First-principles data

r²SCAN run on Ru2Ir (Pnma) finished: ⟨V_Bader⟩(Ru) = 13.0 Å³, ⟨V_Bader⟩(Ir) = 15.1 Å³